clean monoclinic HfO2(-111) slab, O atom (bonded to C, and to Hf of the surface; O-C 1.27 Å, O-surface Hf 2.19 Å) of intact adsorbed Mo(CO)6, adsorption density 0.76 nm⁻² by HSE06 ΔSCF on r²SCAN+rVV10 geometries (remark: not checked against measurements) → core-level O 1s binding-energy shift (relative to O bonded to C in gaseous hexacarbonylmolybdenum) -3.40 eV
Si(100)-(2×1), with one Br on each dimer atom, etch step (*Si)2(*SiBr)SiBr + Br2(g) → (*Si)(*SiBr)SiBr2 + *SiBr (Br2 breaking the Si-Si back bond), 1.18 nm² cell by rev-vdW-DF2//r²SCAN+rVV10 (remark: not checked against measurements) → adsorption energy before reaction (negative if bound) -0.20 eV, reaction energy (from the separated reactants to the product) 0.02 eV
ScPd (Pm-3m) by RPBE → lattice constant a 3.348 Å [experiment: a = 3.282 Å (CsCl type)]
CH3C(CH)N* → CH3C(C)N* + H* on Al/Ni-terminated NiAl(110) by harmonic transition-state theory on RPBE//rev-vdW-DF2 → log10 of the forward rate constant in s⁻¹ (200 °C) 2.6, log10 of the forward rate constant in s⁻¹ (300 °C) 4.4, log10 of the forward rate constant in s⁻¹ (400 °C) 5.7, log10 of the backward rate constant in s⁻¹ (300 °C, per site at unit coverages) 8.2
α-cristobalite SiO2(101) surface with 4.9 single silanol groups per nm², band of the O-H stretch of hydrogen-bonded OH bonded to Si (2 modes per cell) at the reacting site before the step Hf-O-H* + ZrCl4 → Hf-O-ZrCl3* + HCl (earlier: HfCl4 binds at O-H and loses Cl as HCl, then H2O replaces the grafted group's Cl with OH, releasing HCl (three times)), cell covering 1.6 square nanometres by r²SCAN+rVV10 (remark: not checked against measurements) → infrared intensity (per cell, field normal to the surface) 450 km/mol
single Au adatom on θ-TaN(0001), with a full layer of NH in the places of the next N, before reaction with the surface by GGA-PBEsol (remark: the same calculation in r2SCAN+rVV10 missed its lab check; an idealized termination) → binding energy against the free atom (positive if bound) 1.36 eV
SiHCl3 adsorbed on the hydroxylated monoclinic ZrO2 (-111) surface (4.5 bridging OH/nm²), 0.75 intact molecules per nm² by r²SCAN+rVV10 (remark: not checked against measurements; at best metastable, as a reacted form is lower in r2SCAN+rVV10; a bond of the surface opens) → adsorption energy (negative if bound) -2.16 eV
the gas-phase ion-pair formation e⁻ + TaCl5(C2H4) → TaCl4(C2H4)⁺ + Cl⁻ + e⁻ by PBE0-D3(BJ)//ωB97X-D3(BJ) (remark: not checked against measurements) → thermochemical threshold energy at 0 K 7.03 eV
body-centered cubic elemental tantalum, substitutional Fe by RPBE (remark: the same calculation in PBEsol missed its lab check) → isotropic principal value of the elastic dipole (positive if it expands the crystal) -9.4 eV
an O vacancy in amorphous In-Zn oxide (In:Zn = 1:5), mean over samples by HSE06 + transition-state theory with r²SCAN prefactors (remark: a learned potential made the glass; not checked against measurements) → log10 of the defect's diffusivity in cm²/s (at 100 °C, Fermi level at the conduction band minimum, with trapping at charge 0) -18.3, log10 of the defect's diffusivity in cm²/s (at 200 °C, Fermi level at the conduction band minimum, with trapping at charge 0) -14.7, log10 of the defect's diffusivity in cm²/s (at 300 °C, Fermi level at the conduction band minimum, with trapping at charge 0) -12.3, log10 of the defect's diffusivity in cm²/s (at 400 °C, Fermi level at the conduction band minimum, with trapping at charge 0) -10.6
individual Cu ad-atom on Cu(100) whose topmost layer has one in four atoms replaced by Al by transition-state theory on PBEsol with r²SCAN+rVV10's prefactor (remark: not checked against measurements; the added element's arrangement is assumed; the prefactor is assumed, and may be tenfold off) → rate per path of exchange with a surface atom (25 °C) 0.00028 s⁻¹, rate per path of exchange with a surface atom (100 °C) 0.49 s⁻¹, rate per path of exchange with a surface atom (250 °C) 2400 s⁻¹, rate per path of exchange with a surface atom (400 °C) 270000 s⁻¹
BH2F_ads on molybdenum (111) by rev-vdW-DF2 (remark: this method missed its lab check) → adsorption energy (negative if bound) -1.95 eV, formation energy (against BH3(g), HF(g) and H2(g)) -3.38 eV